First-principles data

Within PBEsol on r2SCAN geometries, Al on Ir's site in amorphous Ir45Ta55 (mean over sites) (remark: not checked against measurements; a learned potential made the glass; only 2 sites gave a value; sites were chosen for an easy hop of the host's atom) is found to have a vacancy binding energy, Eb, with a neighbouring Ir vacancy (positive if attractive) of -0.29 eV and a migration barrier into a neighboring Ir vacancy of 0.93 eV.
W on Ir's site in amorphous Ir45Ta55 (mean over sites) was studied in RPBE on r2SCAN geometries (remark: not checked against measurements; a learned potential made the glass; only 2 sites gave a value; sites were chosen for an easy hop of the host's atom), where its vacancy binding energy, Eb, with a neighbouring Ir vacancy (positive if attractive) equals -0.19 eV and its migration barrier into a neighboring Ir vacancy equals 0.88 eV.
Within r2SCAN meta-GGA, Mo substituted at the Ir position in non-crystalline Ir45Ta55 (arithmetic mean over sites) (remark: not checked against measurements; a learned potential made the glass; only 2 sites gave a value; sites were chosen for an easy hop of the host's atom) is found to have a vacancy binding energy, Eb, with a neighbouring Ir vacancy (positive if attractive) of -0.16 eV.